C19H16FeOS (space group P1) | r2SCAN+rVV10 | electron mass (at 2° from a): 4.3 m_e | electron mass (at 11° from the normal to the ab plane): 6.8 m_e
Br3 Cd1 H4 N1 (space group Pnma, No. 62) | r2SCAN+rVV10 | electron mass (along b): 0.29 m_e | electron mass (along a): 0.36 m_e | electron mass (along c): 0.38 m_e
B1 Be2 Cs1 F2 O3 (space group R32, No. 155) | r2SCAN | electron mass (in the ab plane): 0.55 m_e | electron mass (along c): 0.47 m_e
C2H6N8O3Pb (space group P21/c) | r2SCAN+rVV10 | electron mass (at 5° from the normal to the ab plane): 3.2 m_e | electron mass (along b): 3.3 m_e | electron mass (at 5° from a): 12 m_e
Ba2CaGa2As4 (space group C2/m) | r2SCAN+rVV10 | electron mass (along b): 0.11 m_e | electron mass (at 28° from the normal to the ab plane): 0.57 m_e | electron mass (at 6° from [10−1]): 2.1 m_e
Cs1 Cu1 Hf1 S3 (space group Cmcm, No. 63) | r2SCAN | electron mass (along a): 0.27 m_e | electron mass (along c): 4.9 m_e | electron mass (along b): 35 m_e
Ag1 Cl3 K1 Na1 (space group P2$_{1}$/m, No. 11) | r2SCAN+rVV10 | electron mass (along b): 0.49 m_e | electron mass (at 14° from a): 0.71 m_e | electron mass (at 14° from the normal to the ab plane): 0.81 m_e
Br6 Li2 Pb1 Sr1 (space group R3, No. 146) | r2SCAN+rVV10 | electron mass (in the ab plane): 0.98 m_e | electron mass (along c): 0.86 m_e
Ag1 Nb13 O33 (space group C2, No. 5) | r2SCAN | electron mass (along b): 0.47 m_e | electron mass (along c): 1.2 m_e
Br8 Cs2 Ge3 (space group C2/m, No. 12) | r2SCAN+rVV10 | electron mass (along b): 0.38 m_e | electron mass (along c): 0.63 m_e | electron mass (normal to the bc plane): 3.2 m_e
Ca1 Ce1 N2 (space group I4$_{1}$/amd, No. 141) | r2SCAN | electron mass (in the ab plane): 12 m_e
Ba3 Fe2 O5 Te1 (space group P4/mmm, No. 123) | r2SCAN | electron mass (in the ab plane): 12 m_e
Ge1 S3 Si1 (space group P2$_{1}$/c, No. 14) | r2SCAN+rVV10 | electron mass (at 28° from the normal to the ab plane): 0.56 m_e | electron mass (along b): 0.58 m_e | electron mass (at 28° from a): 0.77 m_e
SrBi4Si3O13 (space group P63) | r2SCAN | electron mass (in the ab plane): 3.0 m_e | electron mass (along c): 1.4 m_e
Pa1 Rb3 Se8 (space group I$\bar{4}$2m, No. 121) | r2SCAN+rVV10 | electron mass (in the ab plane): 8.1 m_e | electron mass (along c): 8.1 m_e
Na2MgSiSe4 (space group I-4) | r2SCAN+rVV10 | electron mass (in the ab plane): 0.26 m_e | electron mass (along c): 0.28 m_e
Br8 Li5 W1 (space group Cmmm, No. 65) | r2SCAN+U | electron mass (along a): 6.2 m_e | electron mass (along c): 6.2 m_e | electron mass (along b): 29 m_e
C$_{4}$H$_{5}$N$_{3}$O$_{2}$ (space group P2$_{1}$/c, No. 14) | r2SCAN+rVV10 | electron mass (at 6° from a): 1.1 m_e | electron mass (at 6° from the normal to the ab plane): 10 m_e | electron mass (along b): 18 m_e
Ba1 Nb2 O6 (space group P4/m, No. 83) | r2SCAN | electron mass (in the ab plane): 16 m_e | electron mass (along c): 0.40 m_e
ordered Sr$_{3}$Sb$_{0.5}$P$_{1.5}$ (space group P2$_{1}$/m, No. 11) | r2SCAN+rVV10 | electron mass (at 7° from [10−1]): 0.41 m_e | electron mass (along b): 0.42 m_e | electron mass (at 9° from [101]): 0.61 m_e
Bi1 Rh2 Sb1 Zr2 (space group Pm, No. 6) | r2SCAN | electron mass (along b): 1.4 m_e | electron mass (at 4° from a): 1.4 m_e | electron mass (at 4° from the normal to the ab plane): 1.4 m_e
O2 Te1 (space group Pmc2$_{1}$, No. 26) | r2SCAN+rVV10 | electron mass (along a): 0.44 m_e | electron mass (along b): 1.6 m_e | electron mass (along c): 5.3 m_e
Ac1 Li1 O2 (space group Cmcm, No. 63) | r2SCAN | electron mass (along a): 0.42 m_e | electron mass (along b): 0.62 m_e | electron mass (along c): 0.80 m_e
C15H18O3S (space group P21) | r2SCAN+rVV10 | electron mass (along b): 3.5 m_e | electron mass (at 5° from the normal to the bc plane): 11 m_e | electron mass (at 5° from c): 31 m_e
Li2 Nb4 O11 (space group C2/m, No. 12) | r2SCAN+rVV10 | electron mass (along b): 0.69 m_e | electron mass (normal to the ab plane): 2.7 m_e
I1 Li2 Rb1 Te1 (space group I4mm, No. 107) | r2SCAN+rVV10 | electron mass (in the ab plane): 0.33 m_e | electron mass (along c): 0.43 m_e
C18H26N4O10S2 (space group P-1) | r2SCAN+rVV10 | electron mass (at 24° from a): 3.6 m_e | electron mass (at 12° from [10−1]): 5.2 m_e | electron mass (at 3° from the normal to the ac plane): 31 m_e
UB4O8 (space group C2/c) | r2SCAN+U | electron mass (along c): 3.1 m_e
LiPuO2(PO4) (space group P-1) | r2SCAN | electron mass (at 5° from b): 7.5 m_e | electron mass (at 12° from [101]): 40 m_e
Ag2 Se2 Sr1 (space group R$\bar{3}$m, No. 166) | r2SCAN | electron mass (in the ab plane): 0.11 m_e | electron mass (along c): 0.14 m_e
Cd1 Sn1 Te4 Tl2 (space group I$\bar{4}$2m, No. 121) | r2SCAN+rVV10 | electron mass (in the ab plane): 0.24 m_e | electron mass (along c): 0.18 m_e
Ag1 Cu1 F6 Fr2 (space group I4/mmm, No. 139) | r2SCAN | electron mass (in the ab plane): 11 m_e | electron mass (along c): 0.65 m_e